First-principles data

At the LAK with a full core hole on r2SCAN geometries level, an O atom (neighbours Ga at 1.81 Å (which has 4 O), Zn at 1.99 Å (4 O), In at 2.06 Å (4 O); 1.8 Å from the defect) at an O vacancy (charge +2; the missing O was bonded to 3 In and 1 Ga; nearest metals Ga at 2.1 Å, In at 2.4 Å, In at 2.4 Å, In at 2.6 Å and In at 3.1 Å) in amorphous InGaZnO4 of low density (5.53 g/cm³) (1 eV broadening, energy scale calibrated to ZnO's measured peak) (remark: such values missed their lab check; a learned potential made the glass) shows an onset of the O K-edge absorption (where the cross-section reaches 0.25 Mb) of 531.78 eV, a centroid of the O K-edge absorption (over 528 to 548 eV) of 538.46 eV, a peak energy of the O K-edge absorption (1st of 2 peaks) of 535.6 eV and a peak energy of the O K-edge absorption (2nd of 2 peaks) of 543.3 eV.
At the LAK with a full core hole on r2SCAN geometries level, an O atom (neighbours Zn at 1.94 Å (which has 4 O), Zn at 1.98 Å (4 O), Zn at 2.01 Å (4 O), In at 2.28 Å (6 O)) in a-InGaZnO (In:Ga:Zn = 5:1:3) (defect-free cell from quench 2, reconstructed into a lower-energy geometry, 1 eV spectral smearing, energy scale anchored to the experimental peak of ZnO) (remark: such values missed their lab check; a learned potential made the glass) shows an onset of the O K-edge absorption (where the cross-section reaches 0.25 Mb) of 531.77 eV, a centroid of the O K-edge absorption (over 528 to 548 eV) of 538.42 eV, a peak energy of the O K-edge absorption (1st of 3 peaks) of 534.5 eV, a peak energy of the O K-edge absorption (2nd of 3 peaks) of 536.8 eV and a peak energy of the O K-edge absorption (3rd of 3 peaks) of 542.9 eV.
At the r2SCAN with half a core hole level, an O atom (neighbours In at 2.10 Å (which has 5 O), In at 2.19 Å (5 O), In at 2.20 Å (6 O), In at 2.22 Å (6 O)) in a-InGaZnO (In:Ga:Zn = 3:1:2) (quenched sample no. 1, free of defects, convolved with a 1 eV broadening function, energies calibrated on the observed peak of ZnO) (remark: such values missed their lab check; a learned potential made the glass) shows an onset of the O K-edge absorption (where the cross-section reaches 0.25 Mb) of 531.41 eV, a centroid of the O K-edge absorption (over 528 to 548 eV) of 538.55 eV, a peak energy of the O K-edge absorption (1st of 2 peaks) of 533.5 eV and a peak energy of the O K-edge absorption (2nd of 2 peaks) of 538.9 eV.
At the LAK with a full core hole on r2SCAN geometries level, an O atom (neighbours Zn at 1.83 Å (which has 3 O), In at 2.06 Å (5 O), In at 2.17 Å (6 O)) in a-InGaZnO (In:Ga:Zn = 2:1:1) (quenched sample no. 1, free of defects, convolved with a 1 eV broadening function, energies calibrated on the observed peak of ZnO) (remark: such values missed their lab check; a learned potential made the glass) shows an onset of the O K-edge absorption (where the cross-section reaches 0.25 Mb) of 531.19 eV, a centroid of the O K-edge absorption (over 528 to 548 eV) of 538.63 eV, a peak energy of the O K-edge absorption (1st of 3 peaks) of 533.2 eV, a peak energy of the O K-edge absorption (2nd of 3 peaks) of 538.3 eV and a peak energy of the O K-edge absorption (3rd of 3 peaks) of 541.8 eV.
According to r2SCAN with a full core hole, an O atom (of a hydroxyl; neighbours In at 2.22 Å (which has 6 O), In at 2.26 Å (6 O), In at 2.60 Å (7 O); H at 0.975 Å; 0.97 Å from the defect) at interstitial H (charge +1; as a hydroxyl; nearest metals In at 2.6 Å, In at 2.7 Å, In at 2.8 Å, Ga at 2.9 Å and In at 3.5 Å) in amorphous In-Ga oxide (In:Ga = 3:1) (1 eV broadening, energy scale calibrated to ZnO's measured peak) (remark: such values missed their lab check; a learned potential made the glass) has an onset of the O K-edge absorption (where the cross-section reaches 0.25 Mb) of 533.51 eV, a centroid of the O K-edge absorption (over 528 to 548 eV) of 538.91 eV, a peak energy of the O K-edge absorption (1st of 2 peaks) of 535.7 eV and a peak energy of the O K-edge absorption (2nd of 2 peaks) of 538.5 eV.
According to r2SCAN with a full core hole, the mean spectrum of 8 random O atoms in a-InGaZnO (In:Ga:Zn = 10:1:1) (quenched sample no. 3, free of defects, convolved with a 1 eV broadening function, energies calibrated on the observed peak of ZnO) (remark: such values missed their lab check; a learned potential made the glass) has an onset of the O K-edge absorption (where the cross-section reaches 0.25 Mb) of 531.51 eV, a centroid of the O K-edge absorption (over 528 to 548 eV) of 538.39 eV, a peak energy of the O K-edge absorption (1st of 3 peaks) of 533.3 eV, a peak energy of the O K-edge absorption (2nd of 3 peaks) of 535.7 eV and a peak energy of the O K-edge absorption (3rd of 3 peaks) of 538.9 eV.
According to r2SCAN with half a core hole, an O atom (neighbours Ga at 1.90 Å (which has 4 O), Ga at 1.91 Å (4 O), Ga at 1.96 Å (5 O); 2.48 Å from the defect) at an O vacancy (charge +2; the missing O was bonded to 3 Ga; nearest metals Ga at 2.3 Å, Ga at 2.4 Å, Ga at 2.7 Å, Ga at 3.0 Å and Ga at 3.3 Å) in amorphous Ga2O3 (1 eV broadening, energy scale calibrated to ZnO's measured peak) (remark: such values missed their lab check; a learned potential made the glass) has an onset of the O K-edge absorption (where the cross-section reaches 0.25 Mb) of 532.55 eV, a centroid of the O K-edge absorption (over 528 to 548 eV) of 539.11 eV, a peak energy of the O K-edge absorption (1st of 3 peaks) of 533.9 eV, a peak energy of the O K-edge absorption (2nd of 3 peaks) of 535.4 eV and a peak energy of the O K-edge absorption (3rd of 3 peaks) of 541.2 eV.
At the r2SCAN with a full core hole level, an O atom (neighbours In at 2.05 Å (which has 6 O), In at 2.11 Å (6 O), In at 2.15 Å (6 O)) in amorphous In-Ga-Zn oxide (In:Ga:Zn = 4:1:1) (defect-free, quenched sample 4, 1 eV broadening, energy scale calibrated to ZnO's measured peak) (remark: such values missed their lab check; a learned potential made the glass) shows an onset of the O K-edge absorption (where the cross-section reaches 0.25 Mb) of 530.93 eV, a centroid of the O K-edge absorption (over 528 to 548 eV) of 538.22 eV, a peak energy of the O K-edge absorption (1st of 4 peaks) of 532.9 eV, a peak energy of the O K-edge absorption (2nd of 4 peaks) of 536.6 eV, a peak energy of the O K-edge absorption (3rd of 4 peaks) of 539.5 eV and a peak energy of the O K-edge absorption (4th of 4 peaks) of 542.8 eV.
According to r2SCAN with a full core hole, an O atom (neighbours Ga at 2.02 Å (which has 5 O), In at 2.07 Å (5 O), In at 2.10 Å (5 O)) in amorphous In-Ga mixed oxide with a molar In-to-Ga ratio of 1:1 (quenched sample no. 1, free of defects, convolved with a 1 eV broadening function, energies calibrated on the observed peak of ZnO) (remark: such values missed their lab check; a learned potential made the glass) has an onset of the O K-edge absorption (where the cross-section reaches 0.25 Mb) of 530.90 eV, a centroid of the O K-edge absorption (over 528 to 548 eV) of 538.44 eV, a peak energy of the O K-edge absorption (1st of 4 peaks) of 533.2 eV, a peak energy of the O K-edge absorption (2nd of 4 peaks) of 535.3 eV, a peak energy of the O K-edge absorption (3rd of 4 peaks) of 537.7 eV and a peak energy of the O K-edge absorption (4th of 4 peaks) of 542.2 eV.
At the LAK with a full core hole on r2SCAN geometries level, an O atom (neighbours Ga at 1.86 Å (which has 4 O), Zn at 2.01 Å (4 O), In at 2.11 Å (6 O)) in a-InGaZnO (In:Ga:Zn = 2:2:1) (quenched sample no. 2, free of defects, convolved with a 1 eV broadening function, energies calibrated on the observed peak of ZnO) (remark: such values missed their lab check; a learned potential made the glass) shows an onset of the O K-edge absorption (where the cross-section reaches 0.25 Mb) of 531.56 eV, a centroid of the O K-edge absorption (over 528 to 548 eV) of 538.04 eV, a peak energy of the O K-edge absorption (1st of 3 peaks) of 534.0 eV, a peak energy of the O K-edge absorption (2nd of 3 peaks) of 535.6 eV and a peak energy of the O K-edge absorption (3rd of 3 peaks) of 538.9 eV.
According to r2SCAN with half a core hole, an O atom (neighbours Ga at 1.94 Å (which has 5 O), Zn at 1.99 Å (5 O), In at 2.07 Å (6 O), In at 2.20 Å (5 O)) in amorphous In-Ga-Zn oxide (In:Ga:Zn = 5:1:6) (defect-free, quenched sample 3, rearranged to a lower form, 1 eV broadening, energy scale calibrated to ZnO's measured peak) (remark: such values missed their lab check; a learned potential made the glass) has an onset of the O K-edge absorption (where the cross-section reaches 0.25 Mb) of 532.07 eV, a centroid of the O K-edge absorption (over 528 to 548 eV) of 538.93 eV, a peak energy of the O K-edge absorption (1st of 2 peaks) of 534.0 eV and a peak energy of the O K-edge absorption (2nd of 2 peaks) of 538.2 eV.
At the r2SCAN with a full core hole level, an O atom (neighbours Ga at 1.85 Å (which has 4 O), Ga at 1.87 Å (4 O), Zn at 1.99 Å (3 O); 2.55 Å from the defect) at an O vacancy (charge 0; the missing O was bonded to 1 In, 2 Ga and 1 Zn; nearest metals In at 1.4 Å, Ga at 1.8 Å, Zn at 2.5 Å, Ga at 2.5 Å and Ga at 3.5 Å) in a-InGaZnO (In:Ga:Zn = 1:2:1) (broadened by 1 eV, energy scale aligned to the experimental peak of ZnO) (remark: such values missed their lab check; a learned potential made the glass) shows an onset of the O K-edge absorption (where the cross-section reaches 0.25 Mb) of 532.67 eV, a centroid of the O K-edge absorption (over 528 to 548 eV) of 538.52 eV, a peak energy of the O K-edge absorption (1st of 2 peaks) of 535.9 eV and a peak energy of the O K-edge absorption (2nd of 2 peaks) of 542.5 eV.
According to LAK with a full core hole on r2SCAN geometries, an O atom (neighbours Zn at 1.90 Å (which has 5 O), Zn at 1.91 Å (4 O), Zn at 1.97 Å (4 O), Zn at 2.02 Å (4 O)) in a-InGaZnO (In:Ga:Zn = 1:3:6) (defect-free cell from quench 4, reconstructed into a lower-energy geometry, 1 eV spectral smearing, energy scale anchored to the experimental peak of ZnO) (remark: such values missed their lab check; a learned potential made the glass) has an onset of the O K-edge absorption (where the cross-section reaches 0.25 Mb) of 532.20 eV, a centroid of the O K-edge absorption (over 528 to 548 eV) of 538.81 eV, a peak energy of the O K-edge absorption (1st of 4 peaks) of 534.1 eV, a peak energy of the O K-edge absorption (2nd of 4 peaks) of 536.5 eV, a peak energy of the O K-edge absorption (3rd of 4 peaks) of 538.5 eV and a peak energy of the O K-edge absorption (4th of 4 peaks) of 546.3 eV.